* Zr2GaC MAX phase, lutetium dissolved at low concentration: DFT-r2SCAN E_sol(Lu_Zr) -0.36 eV, solution energy of Lu on the Zr site at saturation 0.48 eV, relaxation volume of Lu on the Zr site 3.4 Å³